| Formula | Space group | System | Theory | E_vac − E_F [eV] |
|---|---|---|---|---|
| Sr3GaAlSn2 | Imm2, no. 44 | (101) slab, outermost layer Al, subsurface Ga | r2SCAN | 3.61 |